Simulation summary

With transition-state theory on optB88-vdW//r²SCAN+rVV10, we obtain for the reaction HfI4 → HfI3* + I* at a full inhibitor layer of butanal (bound by butanal → C4H7O* + ½ H2; 3.8 per nm²), less one molecule per cell, on bare Ru(0001) (1.57 nm² cell, gas at 10 Pa) (remark: not checked against measurements; from a constrained structure, not a true saddle; the inhibitors move aside, over an unknown barrier; with estimated vibrations) a log10 of the reverse rate constant in s⁻¹ (250 °C) of 9.9 and a log10 of the reaction probability per collision (250 °C) of 0.0.